First-principles data

Ge5Si3C2(100) (Imm2, orthorhombic), film 3.6 angstroms in thickness by HSE06 hybrid DFT (remark: doubtful: it includes the strain energy of another functional's geometry) => surface energy 1.00 J/m²
TlInSe(100) (C2/m, monoclinic), film 5.4 angstroms in thickness by DFT-LDA => ionization energy 4.27 eV